Simulation summary

Q: What does HSE06 give for B₃PO₃ in No. 146?
A: The theoretical E_g is 4.0 eV.

Q: What does HSE06 give for bismuth orthoborate (BiBO₃) in No. 167?
A: The theoretical E_g is 3.7 eV.

Task: estimate the HSE06 result for MgZr₂Br₆ in No. 164.
Answer: theoretical E_g 1.4 eV

Task: estimate the DD-r2SCANH with spin-orbit coupling result for SrMg(CO₃)₂ in No. 167.
Answer: theoretical E_g 9.8 eV

Q: What does HSE06 give for thortveitite-type magnesium pyrophosphate?
A: The theoretical E_g is 7.5 eV.

Task: estimate the HSE06 result for K₂CaBeF₆ in No. 225.
Answer: theoretical E_g 9.6 eV

Q: What does HSE06 give for Ba₄PbBr₁₀ in No. 71?
A: The theoretical E_g is 4.6 eV.

Q: What does r2SCAN+rVV10 give for LiCu₃Br₃Cl in No. 160?
A: The theoretical E_g is 1.5 eV.

Task: estimate the HSE06 result for NaAlSiS4 in I-4.
Answer: theoretical E_g 4.9 eV

Q: What does r2SCAN+U give for NaV₄O₁₀ in No. 33?
A: The theoretical E_g is 1.0 eV.

Task: estimate the GW (G₀W₀@r2SCAN) result for K₃Ag₂Te₂Cl in No. 166 (start: r²SCAN).
Answer: theoretical E_g 2.0 eV

Q: What does r2SCANh give for Zn₂Si₂AsP₃ in No. 17?
A: The theoretical E_g is 1.8 eV.

Task: estimate the HSE06 result for TaI₃Br₂ in No. 194.
Answer: theoretical E_g 2.7 eV

Q: What does HSE06 give for Tl5YS4 in P2/m?
A: The theoretical E_g is 1.0 eV.

Task: estimate the HSE06 result for strontium hexafluorozirconate (SrZrF₆) in No. 225.
Answer: theoretical E_g 9.3 eV

Task: estimate the HSE06 result for molybdenum nitride trichloride (MoNCl₃) in No. 2.
Answer: theoretical E_g 2.7 eV

Q: What does r2SCANh give for AlSbTe in No. 6?
A: The theoretical E_g is 1.9 eV.

Q: What does HSE06 give for CuAlGe₂P₄ in No. 82?
A: The theoretical E_g is 1.6 eV.

Q: What does G0W0 with spin-orbit coupling give for Sr₃P₂S₈ in No. 164?
A: The theoretical E_g is 3.4 eV.

Q: What does HSE06 give for FrCuF₃ in No. 15?
A: The theoretical E_g is 4.9 eV.

Q: What does PBE give for LuBiO₄ in No. 166?
A: The theoretical E_g is 0.0 eV.

Task: estimate the r2SCAN+U result for Ca₂FeO₄ in No. 14.
Answer: theoretical E_g 1.6 eV

Q: What does r2SCAN0 give for cesium hexafluorozirconate (Cs₂ZrF₆) in No. 164?
A: The theoretical E_g is 10.6 eV.

Q: What does HSE06 give for Cs₂LiInF₆ in No. 225?
A: The theoretical E_g is 7.7 eV.

Task: estimate the r2SCAN+rVV10 result for CoGaS₃ in No. 36.
Answer: theoretical E_g 0.6 eV

Q: What does HSE06 give for NaCu₂VSe₄ in No. 9?
A: The theoretical E_g is 1.7 eV.

Q: What does HSE06 give for KVCl₃ in No. 194?
A: The theoretical E_g is 4.3 eV.

Q: What does r2SCAN give for Cs₂TlGaF₆ in No. 146?
A: The theoretical E_g is 5.9 eV.

Q: What does HSE06 give for KScS2 in R-3m?
A: The theoretical E_g is 2.8 eV.

Q: What does HSE06 give for YCuCl₄ in No. 7?
A: The theoretical E_g is 4.1 eV.

Q: What does HSE06 give for NaPdPS₄ in No. 140?
A: The theoretical E_g is 2.2 eV.

Q: What does HSE06 give for KMgP₃O₉ in No. 146?
A: The theoretical E_g is 7.5 eV.